We ran r2SCAN+rVV10 on a C atom (in a molecule with no bond to the surface; bonded to 3 H and C; one of 3 alike) of intact adsorbed NEt3 on SiO2(101) (α-cristobalite, single SiOH: 4.9 nm⁻²) (0.61 nm⁻² coverage) and found that its bond length C-H is 1.09 Å, its bond length C-C is 1.52 Å and its height above the adsorbate-free surface's top heavy atom is 1.4 Å.